Simulation summary

F diffusing outward at the Rh(111) surface, the most weakly bound atom of an adsorbed layer of 5.3 F atoms/nm² (3 per cell), with the others left on the surface, from its most stable site 2.15 to 4.3 Å deep to that on the surface
functional: BEEF-vdW + harmonic transition-state theory on rescaled rev-vdW-DF2 geometries and vibrations
remark: not checked against measurements; a host atom moved far off its site; metastable, as a structure with a displaced host atom lies lower; a lower route may have been missed
log10 of the rate constant in s⁻¹ (200 °C): 2.0
log10 of the rate constant in s⁻¹ (300 °C): 3.8
log10 of the rate constant in s⁻¹ (400 °C): 5.0

outward diffusion of N at the Si/Ti-terminated TiSi(210) surface, axes b < c < a, the most weakly bound atom of an adsorbed layer of 10.3 N atoms/nm² (10 per cell), with the others left on the surface, from its most stable site 2.15 to 4.3 Å deep to that up to 2.15 Å deep
functional: RPBE + harmonic transition-state theory on rescaled rev-vdW-DF2 geometries and vibrations
remark: not checked against measurements; the layer reconstructs the surface, and other reconstructions may be lower
log10 of the rate constant in s⁻¹ (200 °C): 1.2
log10 of the rate constant in s⁻¹ (300 °C): 3.3
log10 of the rate constant in s⁻¹ (400 °C): 4.7

outward diffusion of N at the W(110) surface, the most weakly bound atom of an adsorbed layer of 10.5 N atoms/nm² (6 per cell), with the others left on the surface, from its most stable site 2.15 to 4.3 Å deep to that up to 2.15 Å deep
functional: BEEF-vdW + harmonic transition-state theory on rescaled rev-vdW-DF2 geometries and vibrations
remark: not checked against measurements
log10 of the rate constant in s⁻¹ (200 °C): 0.2
log10 of the rate constant in s⁻¹ (300 °C): 2.5
log10 of the rate constant in s⁻¹ (400 °C): 4.0

amorphous-phase Zn2SiO4, reaction Si-O + CH3OH → Si-OCH3 + H-O of one molecule with one Si-O bond, at one 1.65 Å bond picked as typical, with the attacked Si bonded to 4 O, and the leaving O to 1 Si and 2 Zn at angles of 90° and 161° to the bond
functional: transition-state theory on r2SCAN+rVV10
remark: not checked against measurements; a learned potential made the glass; other bonds change too; the search is unsure in glasses with a metal; includes the molecule's move from another atom, where it may react more easily; the attacked bond doesn't fully break; no tunnelling or back reaction
log10 of the rate constant in s⁻¹ (once the molecule is beside the bond, 400 °C): 6.7
log10 of the rate constant in s⁻¹ (once the molecule is beside the bond, 900 °C): 9.5

outward hopping of N atoms at the CoSi(100) surface with Co/Si termination, the most weakly bound atom of an adsorbed layer of 5.1 N atoms/nm² (4 per cell), with the others left on the surface, from its most stable site up to 2.15 Å deep to that on the surface
functional: r2SCAN+rVV10 + harmonic transition-state theory on rescaled rev-vdW-DF2 geometries and vibrations
remark: not checked against measurements; the slab may have a lower magnetic state; magnetic, but relaxed without spin; the saddle leads to a state with a displaced host atom
log10 of the rate constant in s⁻¹ (200 °C): 9.6
log10 of the rate constant in s⁻¹ (300 °C): 10.2
log10 of the rate constant in s⁻¹ (400 °C): 10.7

amorphous SiOₓ with x = 1.5 (modelled as Si44O66), reaction Si-O + HCl → Si-Cl + H-O of one molecule with one Si-O bond, at one 1.63 Å bond picked for a low product, with the attacked Si bonded to 4 O, and the leaving O to 2 Si at an angle of 153° to the bond
functional: transition-state theory on r2SCAN+rVV10
remark: not checked against measurements; the glass is a bond-switching model; may be several orders of magnitude too high; no tunnelling or back reaction
log10 of the rate constant in s⁻¹ (once the molecule is beside the bond, 25 °C): -8.5
log10 of the rate per bond in s⁻¹ (in equilibrium with the gas at 1 bar, 25 °C): -15.1

amorphous-phase HfSiO4, reaction Si-O + H2S → Si-SH + H-O of one molecule with one Si-O bond, at one 1.63 Å bond picked for a low transition state, with the attacked Si bonded to 4 O, and the leaving O to 1 Si and 1 Hf at an angle of 121° to the bond
functional: transition-state theory on r2SCAN+rVV10
remark: not checked against measurements; a learned potential made the glass; other bonds change too; may be several orders of magnitude too high; the search is unsure in glasses with a metal; the highest of 2 saddles; includes the molecule's move from another atom, where it may react more easily; rough, as the saddle's unstable mode wasn't resolved; no tunnelling or back reaction
log10 of the rate constant in s⁻¹ (once the molecule is beside the bond, 25 °C): -14.8

amorphous-phase GeSe, reaction Ge-Ge + H2S → Ge-SH + H-Ge of one molecule with one Ge-Ge bond, at one 2.6 Å bond picked as typical, with the attacked Ge bonded to 3 Se and 1 Ge, and the leaving Ge to 2 Se and 1 Ge at angles of 94° and 103° to the bond
functional: transition-state theory on r2SCAN+rVV10
remark: not checked against measurements; a learned potential made the glass; other bonds change too; may be several orders of magnitude too high; includes the molecule's move from another atom, where it may react more easily; the attacked bond doesn't fully break; no tunnelling or back reaction
log10 of the rate constant in s⁻¹ (once the molecule is beside the bond, 25 °C): -4.4

H diffusing outward at the Mo(100) surface, the most weakly bound atom of an adsorbed layer of 10.1 H atoms/nm² (8 per cell), with the others left on the surface, from its most stable site 2.15 to 4.3 Å deep to that up to 2.15 Å deep, no tunneling
functional: r2SCAN+rVV10 + harmonic transition-state theory on rescaled rev-vdW-DF2 geometries and vibrations
remark: not checked against measurements
log10 of the rate constant in s⁻¹ (200 °C): 10.9
log10 of the rate constant in s⁻¹ (300 °C): 11.4
log10 of the rate constant in s⁻¹ (400 °C): 11.7

outward migration of B at the δ-Ni2Si(100) surface with Ni termination, axes b < a < c, 1.9 B atoms/nm², from its most stable site 2.15 to 4.3 Å deep to that up to 2.15 Å deep
functional: BEEF-vdW + harmonic transition-state theory on rescaled rev-vdW-DF2 geometries and vibrations
remark: not checked against measurements; a host atom moved far off its site; metastable, as a structure with a displaced host atom lies lower; a whole plane shifted sideways, so it may depend on the slab's size
log10 of the rate constant in s⁻¹ (200 °C): 8.1
log10 of the rate constant in s⁻¹ (300 °C): 8.9
log10 of the rate constant in s⁻¹ (400 °C): 9.5

amorphous-phase Nb2O5, reaction Nb-O + H2S → Nb-SH + H-O of one molecule with one Nb-O bond, at one 2.01 Å bond picked as typical, with the attacked Nb bonded to 5 O, and the leaving O to 2 Nb at an angle of 141° to the bond
functional: transition-state theory on r2SCAN+rVV10
remark: not checked against measurements; a learned potential made the glass; other bonds change too; the search is unsure in glasses with a metal; includes the molecule's move from another atom, where it may react more easily; the attacked bond doesn't fully break; no tunnelling or back reaction
log10 of the rate constant in s⁻¹ (once the molecule is beside the bond, 400 °C): 5.6
log10 of the rate constant in s⁻¹ (once the molecule is beside the bond, 900 °C): 8.7

O penetration into Ti5Si3(0001) (Si/Ti termination), the most weakly bound atom of an adsorbed layer of 10.4 O atoms/nm² (5 per cell), with the others left on the surface, from its most stable site on the surface to that up to 2.15 Å deep
functional: RPBE + harmonic transition-state theory on rescaled rev-vdW-DF2 geometries and vibrations
remark: not checked against measurements; metastable, as a structure with one of the layer's atoms under the surface lies lower; the saddle leads to a state with another adatom moved
log10 of the rate constant in s⁻¹ (200 °C): 6.2
log10 of the rate constant in s⁻¹ (300 °C): 7.4
log10 of the rate constant in s⁻¹ (400 °C): 8.2

outward diffusion of B at the TiN(100) surface, 1.4 B atoms/nm², from its most stable site up to 2.15 Å deep to that on the surface
functional: rev-vdW-DF2 + harmonic transition-state theory
remark: not checked against measurements; magnetic, but relaxed without spin; the highest saddle may be that of a move along the surface; the saddle leads to a state with a displaced host atom
log10 of the rate constant in s⁻¹ (200 °C): 7.9
log10 of the rate constant in s⁻¹ (300 °C): 8.9
log10 of the rate constant in s⁻¹ (400 °C): 9.5

outward N migration at the Si-terminated MoSi2(10-11) surface (hexagonal phase), the most weakly bound atom of an adsorbed layer of 5.6 N atoms/nm² (4 per cell), with the others left on the surface, from its most stable site 2.15 to 4.3 Å deep to that up to 2.15 Å deep
functional: rev-vdW-DF2 + harmonic transition-state theory
remark: not checked against measurements; the layer reconstructs the surface, and other reconstructions may be lower; a lower route may have been missed
log10 of the rate constant in s⁻¹ (200 °C): 7.3
log10 of the rate constant in s⁻¹ (300 °C): 8.3
log10 of the rate constant in s⁻¹ (400 °C): 9.0

C diffusion into the stepped Ru(10-15) surface, 1.0 C atoms/nm², from its most stable site on the surface to that up to 2.15 Å deep
functional: BEEF-vdW + harmonic transition-state theory on rescaled rev-vdW-DF2 geometries and vibrations
remark: the same calculation in rev-vdW-DF2 missed its lab check; a lower route may have been missed
log10 of the rate constant in s⁻¹ (200 °C): 4.1
log10 of the rate constant in s⁻¹ (300 °C): 5.6
log10 of the rate constant in s⁻¹ (400 °C): 6.7

C penetration into NiSi(010) (Ni/Si termination), axes b < a < c, 1.7 C atoms/nm², from its most stable site up to 2.15 Å deep to that 2.15 to 4.3 Å deep
functional: RPBE + harmonic transition-state theory on rescaled rev-vdW-DF2 geometries and vibrations
remark: not checked against measurements; a host atom moved far off its site; the saddle leads to a state with a displaced host atom
log10 of the rate constant in s⁻¹ (200 °C): -4.2
log10 of the rate constant in s⁻¹ (300 °C): -1.2
log10 of the rate constant in s⁻¹ (400 °C): 0.9